First-principles data

[r2SCAN+rVV10] glassy HfSiO4, reaction Hf-O + NH3 → Hf-NH2 + H-O of one molecule with one Hf-O bond, at one 2.11 Å bond picked as typical, with the attacked Hf bonded to 6 O, and the leaving O to 1 Si and 2 Hf at angles of 92° and 135° to the bond, with the molecule beside it, before it reacts (remark: a learned potential made the glass): r(Hf_attacked–O_leaving) = 2.12 Å, separation between the Hf under attack and the incoming molecule's N = 2.30 Å, N–H distance (N from the molecule, H the transferred atom) = 1.02 Å, O(leaving)–H(transferred) distance = 2.30 Å
[r2SCAN+rVV10] glassy HfO2, reaction Hf-O + H2O → Hf-OH + H-O of one molecule with one Hf-O bond, at one 2.21 Å bond picked as typical, with the attacked Hf bonded to 6 O, and the leaving O to 4 Hf at angles of 92°, 97° and 121° to the bond, with the molecule beside it, before it reacts (remark: a learned potential made the glass; other bonds change too): r(Hf_attacked–O_leaving) = 2.27 Å, separation between the Hf under attack and the incoming molecule's O = 2.37 Å, O–H distance (O from the molecule, H the transferred atom) = 1.02 Å, O(leaving)–H(transferred) distance = 2.39 Å